[DFT (PBEsol)] tetragonal LiAgIn2S4 (I-4): mh* (harmonic average over directions) = 0.453 m_0, polycrystalline shear modulus in the Voigt-Reuss-Hill approximation = 16.04 GPa, polycrystalline Young's modulus (Hill) = 43.36 GPa, second-order elastic constant C11 = 59.75 GPa, second-order elastic constant C12 = 41.56 GPa